Computed values

Calculations on AlTaY (P4/nmm) with PBEsol yield a density of states within about 0.2 eV of the Fermi energy of 0.910 states/eV per atom, a Hill shear modulus of 28.09 GPa, a modulus of elasticity (Hill average) of 76.11 GPa, a c11 of 107.3 GPa, a c12 of 100.7 GPa and a c13 of 57.44 GPa. Calculations on the (11-20) face of AlNiPdHf (P-6m2) (8.3-Å-thick slab) with LDA yield a density of states within about 0.2 eV of the Fermi energy of 0.648 states/eV per atom. Calculations on the (100) face of Zr3SiN (Cmcm) (6.9-Å-thick slab) with HSE06 yield a density of states within about 0.2 eV of the Fermi energy of 0.579 states/eV per atom. Calculations on the (100) surface of MoRh2Co (I4/mmm) (7.5 Å film) with PBEsol yield a density of states within about 0.2 eV of the Fermi energy of 1.243 states/eV per atom, a spin polarization near the Fermi level of -19.66 % and a largest atomic spin magnetic moment of 1.485 μ_B. With PBEsol, we obtain for the (110) face of Pt3Rh2 (I4/mmm) (3.9-Å-thick slab) (remark: doubtful) a density of states within about 0.2 eV of the Fermi energy of 1.624 states/eV per atom. With HSE06, we obtain for the (10-10) face of Sn6PdBa2 (P-3m1) (5.9-Å-thick slab) a density of states within about 0.2 eV of the Fermi energy of 0.303 states/eV per atom. Calculations on a thin (001)-oriented layer of CuNb2 (thickness ~9 Å, Zr replacing the outermost Nb atoms) with LDA yield a density of states within about 0.2 eV of the Fermi energy of 1.076 states/eV per atom. Calculations on the (111) surface of Pt3O4 (Pm-3n) (8.1 Å film) with HSE03 yield a density of states within about 0.2 eV of the Fermi energy of 0.636 states/eV per atom. Calculations on the (0001) face of Ni3Sn-type Pt3U (9.9-Å-thick slab) with r2SCAN yield a density of states within about 0.2 eV of the Fermi energy of 0.845 states/eV per atom, a spin polarization near the Fermi level of 72.38 % and a largest atomic spin magnetic moment of 2.112 μ_B. With EV93, we obtain for a thin (100)-oriented layer of In3Zn2 (thickness ~11 Å, Mg replacing the outermost In atoms) a density of states within about 0.2 eV of the Fermi energy of 0.435 states/eV per atom. With HSE06, we obtain for Ir4Co (I4/m) a density of states within about 0.2 eV of the Fermi energy of 0.484 states/eV per atom, a spin polarization near the Fermi level of -7.61 % and a largest atomic spin magnetic moment of 2.287 μ_B. With rVV10, we obtain for a 2D slab of MoZrTi2Se8 (C2/m) (2L) a density of states within about 0.2 eV of the Fermi energy of 0.431 states/eV per atom, a spin polarization near the Fermi level of 21.56 % and a largest atomic spin magnetic moment of 1.169 μ_B. Calculations on the (100) face of Au3Pd4Ta2 (C2/m) (8.4-Å-thick slab) with LDA yield a density of states within about 0.2 eV of the Fermi energy of 0.524 states/eV per atom. With LDA, we obtain for the (100) face of Al2InZn2 (I4/mmm) (7.9-Å-thick slab) (remark: doubtful) a density of states within about 0.2 eV of the Fermi energy of 0.355 states/eV per atom. With r²SCAN+SOC, we obtain for the (001) face of VTiGe (P4/nmm) (7.0-Å-thick slab) a density of states within about 0.2 eV of the Fermi energy of 0.785 states/eV per atom, a largest atomic spin magnetic moment of 0.901 μ_B and a largest single-atom μ_orb (magnitude) of 0.011 μ_B. With r²SCAN-L, we obtain for the (010) face of Ni3PtSi4 (P21/m) (8.5-Å-thick slab) a density of states within about 0.2 eV of the Fermi energy of 0.331 states/eV per atom. Calculations on the (110) face of In2CuLa (Cmcm) (8.3-Å-thick slab) with r²SCAN+SOC yield a density of states within about 0.2 eV of the Fermi energy of 0.738 states/eV per atom. Calculations on NbS2 (R3m) with r²SCAN+D3(BJ) yield a density of states within about 0.2 eV of the Fermi energy of 0.646 states/eV per atom. Calculations on a thin (111)-oriented layer of Pb3Th (~11 Å thick) with r2SCAN yield a density of states within about 0.2 eV of the Fermi energy of 0.727 states/eV per atom. Calculations on the (001) face of NiVGe (P21/m) (13.4-Å-thick slab) with PBEsol yield a density of states within about 0.2 eV of the Fermi energy of 0.762 states/eV per atom. With r2SCAN, we obtain for a thin (100)-oriented layer of Ga3ZnLa (thickness ~9 Å, Tl replacing the outermost Ga atoms) (remark: doubtful) a density of states within about 0.2 eV of the Fermi energy of 0.332 states/eV per atom. With mBEEF, we obtain for the (100) face of Ga4YSr (I-4m2) (8.4-Å-thick slab) a density of states within about 0.2 eV of the Fermi energy of 0.542 states/eV per atom. With r2SCAN, we obtain for Ga3Pd2Y3Ge (P-62m) a density of states within about 0.2 eV of the Fermi energy of 0.319 states/eV per atom. Calculations on the (010) face of Mo3Ti (Cmmm) (9.0-Å-thick slab) with HSE06 (remark: doubtful) yield a density of states within about 0.2 eV of the Fermi energy of 0.808 states/eV per atom.